Crystal, Space group, Functional, Result
La₂MnO₂Se₂, Cmc2₁, r²SCAN, electron density-of-states effective mass 1.1 m_e; effective density of states in the conduction band at 300 K 2.9e+19 cm^-3; separation between the lowest conduction band and the next one of the same spin 0.36 eV; hole mass 3.5 m_e; valence-band density-of-states effective mass 4.8 m_e; valence band effective density of states Nv at 300 K 2.7e+20 cm^-3
NaRa4Sb3O12, Im-3m, r²SCAN, electron density-of-states effective mass 0.34 m_e; effective density of states in the conduction band at 300 K 5.1e+18 cm^-3; energy separation between the two lowest conduction bands 3.62 eV; hole mass 2.9 m_e; valence-band density-of-states effective mass 10 m_e; valence band effective density of states Nv at 300 K 8.5e+20 cm^-3
C₆H₄AgNO₂, P2₁/c, r²SCAN+rVV10, electron density-of-states effective mass 6.1 m_e; effective density of states in the conduction band at 300 K 3.7e+20 cm^-3; energy separation between the two lowest conduction bands 0.00 eV; hole mass 4.0 m_e; valence-band density-of-states effective mass 4.7 m_e; valence band effective density of states Nv at 300 K 2.5e+20 cm^-3
Na₃Sr₂PaSe₆, C2/m, r²SCAN+rVV10, electron density-of-states effective mass 24 m_e; effective density of states in the conduction band at 300 K 3e+21 cm^-3; energy separation between the two lowest conduction bands 0.14 eV; hole mass 1.6 m_e; valence-band density-of-states effective mass 4.0 m_e; valence band effective density of states Nv at 300 K 2e+20 cm^-3
Tl₄HfS₄, P1̄, r²SCAN+rVV10, electron density-of-states effective mass 1.0 m_e; effective density of states in the conduction band at 300 K 2.6e+19 cm^-3; energy separation between the two lowest conduction bands 0.25 eV; hole mass 1.8 m_e; valence-band density-of-states effective mass 2.8 m_e; valence band effective density of states Nv at 300 K 1.2e+20 cm^-3
Ca₄P₂Te, I4̄2d, r²SCAN+rVV10, electron density-of-states effective mass 5.3 m_e; effective density of states in the conduction band at 300 K 3e+20 cm^-3; energy separation between the two lowest conduction bands 0.00 eV; hole mass 0.59 m_e; valence-band density-of-states effective mass 0.97 m_e; valence band effective density of states Nv at 300 K 2.4e+19 cm^-3
Cu(CO)(HSO₄), P2₁/c, r²SCAN+rVV10, electron density-of-states effective mass 4.1 m_e; effective density of states in the conduction band at 300 K 2.1e+20 cm^-3; energy separation between the two lowest conduction bands 0.00 eV; hole mass 6.9 m_e; valence-band density-of-states effective mass 9.6 m_e; valence band effective density of states Nv at 300 K 7.5e+20 cm^-3
RaPbTeO₆, P312, r²SCAN, electron density-of-states effective mass 0.44 m_e; effective density of states in the conduction band at 300 K 7.4e+18 cm^-3; energy separation between the two lowest conduction bands 2.68 eV; hole mass 5.8 m_e; valence-band density-of-states effective mass 16 m_e; valence band effective density of states Nv at 300 K 1.6e+21 cm^-3
NdNpO4, R-3m, r²SCAN, electron density-of-states effective mass 4.4 m_e; effective density of states in the conduction band at 300 K 2.3e+20 cm^-3; separation between the lowest conduction band and the next one of the same spin 0.15 eV; energy of the opposite-spin conduction band minimum above the CBM 0.67 eV; hole mass 2.0 m_e; valence-band density-of-states effective mass 1.3 m_e
hexagonal K₂GeF₆, P6₃mc, r²SCAN, electron density-of-states effective mass 0.66 m_e; effective density of states in the conduction band at 300 K 1.3e+19 cm^-3; energy separation between the two lowest conduction bands 0.95 eV; hole mass 16 m_e; valence-band density-of-states effective mass 22 m_e; valence band effective density of states Nv at 300 K 2.6e+21 cm^-3
RbCoTiS3, P21/m, r²SCAN, electron density-of-states effective mass 1.7 m_e; effective density of states in the conduction band at 300 K 5.7e+19 cm^-3; separation between the lowest conduction band and the next one of the same spin 0.07 eV; hole mass 4.3 m_e; valence-band density-of-states effective mass 6.9 m_e; valence band effective density of states Nv at 300 K 4.6e+20 cm^-3
Cs₃K₂P₄, C2/m, r²SCAN+rVV10, electron density-of-states effective mass 1.6 m_e; effective density of states in the conduction band at 300 K 5.2e+19 cm^-3; separation between the lowest conduction band and the next one of the same spin 0.60 eV; hole mass 2.4 m_e; valence-band density-of-states effective mass 4.5 m_e; valence band effective density of states Nv at 300 K 2.4e+20 cm^-3
Ag2OsBr6, R-3, r²SCAN+rVV10, electron density-of-states effective mass 3.8 m_e; effective density of states in the conduction band at 300 K 1.8e+20 cm^-3; separation between the lowest conduction band and the next one of the same spin 0.02 eV; hole mass 4.1 m_e; valence-band density-of-states effective mass 5.8 m_e; valence band effective density of states Nv at 300 K 3.5e+20 cm^-3
Rb2LuScS4, P-3m1, r²SCAN+rVV10, electron density-of-states effective mass 2.1 m_e; effective density of states in the conduction band at 300 K 7.6e+19 cm^-3; energy separation between the two lowest conduction bands 0.44 eV; hole mass 0.91 m_e; valence-band density-of-states effective mass 2.3 m_e; valence band effective density of states Nv at 300 K 8.9e+19 cm^-3
CeNbO₄, C2/c, r²SCAN+U, electron density-of-states effective mass 2.4 m_e; effective density of states in the conduction band at 300 K 9.5e+19 cm^-3; separation between the lowest conduction band and the next one of the same spin 0.00 eV; energy of the opposite-spin conduction band minimum above the CBM 0.07 eV; hole mass 24 m_e; valence-band density-of-states effective mass 9.6 m_e
NiNF, P-3m1, r²SCAN+rVV10, electron density-of-states effective mass 1.6 m_e; effective density of states in the conduction band at 300 K 5.2e+19 cm^-3; separation between the lowest conduction band and the next one of the same spin 2.88 eV; energy of the opposite-spin conduction band minimum above the CBM 1.85 eV; hole mass 9.8 m_e; valence-band density-of-states effective mass 16 m_e
NaTlMnBr₆, P312, r²SCAN+U+rVV10, electron density-of-states effective mass 0.26 m_e; effective density of states in the conduction band at 300 K 3.4e+18 cm^-3; separation between the lowest conduction band and the next one of the same spin 0.59 eV; hole mass 1.3 m_e; valence-band density-of-states effective mass 2.6 m_e; valence band effective density of states Nv at 300 K 1e+20 cm^-3
Rb₃Fe(PO₄)₂, C2/m, r²SCAN+U, electron density-of-states effective mass 11 m_e; effective density of states in the conduction band at 300 K 8.8e+20 cm^-3; separation between the lowest conduction band and the next one of the same spin 0.08 eV; hole mass 5.6 m_e; valence-band density-of-states effective mass 8.9 m_e; valence band effective density of states Nv at 300 K 6.7e+20 cm^-3
CsKNbF₆, P3̄1c, r²SCAN, electron density-of-states effective mass 34 m_e; effective density of states in the conduction band at 300 K 4.9e+21 cm^-3; separation between the lowest conduction band and the next one of the same spin 0.00 eV; energy of the opposite-spin conduction band minimum above the CBM 0.43 eV; valence-band density-of-states effective mass 23 m_e; valence band effective density of states Nv at 300 K 2.7e+21 cm^-3
Sr₂ZnAsP, Cmc2₁, r²SCAN+rVV10, electron density-of-states effective mass 0.23 m_e; effective density of states in the conduction band at 300 K 2.8e+18 cm^-3; energy separation between the two lowest conduction bands 0.57 eV; hole mass 0.44 m_e; valence-band density-of-states effective mass 0.59 m_e; valence band effective density of states Nv at 300 K 1.1e+19 cm^-3
Ac2TeSF2, P-3m1, r²SCAN, electron density-of-states effective mass 0.37 m_e; effective density of states in the conduction band at 300 K 5.7e+18 cm^-3; energy separation between the two lowest conduction bands 1.49 eV; hole mass 1.1 m_e; valence-band density-of-states effective mass 2.1 m_e; valence band effective density of states Nv at 300 K 7.5e+19 cm^-3
SrGdO(BO₃), Pnma, r²SCAN, electron density-of-states effective mass 0.59 m_e; effective density of states in the conduction band at 300 K 1.1e+19 cm^-3; separation between the lowest conduction band and the next one of the same spin 0.27 eV; hole mass 3.9 m_e; valence-band density-of-states effective mass 4.6 m_e; valence band effective density of states Nv at 300 K 2.4e+20 cm^-3
Cs3MoBr7, Cm, r²SCAN+U+rVV10, electron density-of-states effective mass 2.4 m_e; effective density of states in the conduction band at 300 K 9.4e+19 cm^-3; separation between the lowest conduction band and the next one of the same spin 2.31 eV; energy of the opposite-spin conduction band minimum above the CBM 1.69 eV; hole mass 3.4 m_e; valence-band density-of-states effective mass 2.1 m_e
YCoFeO₅, P2₁/c, r²SCAN+U, electron density-of-states effective mass 12 m_e; effective density of states in the conduction band at 300 K 1e+21 cm^-3; separation between the lowest conduction band and the next one of the same spin 0.00 eV; hole mass 1.4 m_e; valence-band density-of-states effective mass 2.0 m_e; valence band effective density of states Nv at 300 K 6.9e+19 cm^-3